{"formula": "amorphous InGaZnO4 generated with a cooling rate of 3 K/ps", "case": "O atom (bonded to 1 In, 1 Ga and 1 Zn; 3.05 Å from the defect) at an O vacancy holding one H (charge -1; as H on metal; the missing O was bonded to 2 Ga and 1 Zn; nearest metals Zn at 1.4 Å, Ga at 1.4 Å, Ga at 2.0 Å, Zn at 3.4 Å and Zn at 3.7 Å)", "xc": "r²SCAN", "remark": "not checked against measurements; a learned potential made the glass; it may ionize in a larger cell; metals trap two of the electrons, and in HSE06 such forms are almost never as stable as charge +1; without the cell's charged background, about 0.2 eV higher per unit of positive charge; with the core hole its sign may differ", "initial-state oxygen 1s core-electron binding energy minus its mean value in the film without defects [eV]": -0.45, "initial-state chemical shift of the O 1s XPS binding energy from the same atom's defect-free value [eV]": -0.22}